DFT results

We ran rev-vdW-DF2 on an adlayer of Me-amd on Al-terminated θ-CuAl2(001) (1.46 nm² cell, Me-amd: N,N'-dimethylacetamidinate) and found that its φ (coverage 0.7 nm⁻²) is 3.25 eV, its average net Bader charge on each adsorbate at 0.7 nm^-2 is -0.95 e, its φ (coverage 1.4 nm⁻²) is 2.96 eV, its average net Bader charge on each adsorbate at 1.4 nm^-2 is -1.70 e, its φ (coverage 2.1 nm⁻²) is 2.31 eV and its average net Bader charge on each adsorbate at 2.1 nm^-2 is -0.99 e.